{"compound": "SiOCH, modeled as methylated amorphous SiO₂ with 2.8 Si-CH₃ and 1.4 OH per nm²", "system": "RuO4 adsorbed on a full inhibitor layer of methanesulfonic acid (bound by MeSO3H + OH* → CH3SO3* + H2O; 0.7 per nm²), 1.45 nm² supercell", "method": "transition-state theory on ωB97M-V//r2SCAN+rVV10", "remark": "not checked against measurements; one patch of a glass that a learned potential made; the slab may have a lower form; with estimated vibrations", "Arrhenius activation energy of molecular desorption at 250 °C [eV]": 0.35, "log10 k_des (k_des in s⁻¹) for desorption of the intact molecule at 150 °C": 11.2, "log10 k_des (k_des in s⁻¹) for desorption of the intact molecule at 250 °C": 12.0, "log10 k_des (k_des in s⁻¹) for desorption of the intact molecule at 350 °C": 12.5}
{"compound": "reaction IrCp(CO)2(g) + 23/2 O3(g) → Ir(s) + 5 CO2(g) + 2 CO(g) + H2(g) + 23/2 O2(g) + 3/2 H2O(g)", "method": "ωB97M(2) with measured sublimation enthalpies", "remark": "the same calculation in ωB97M-V missed its lab check", "298 K reaction enthalpy [eV]": -44.88}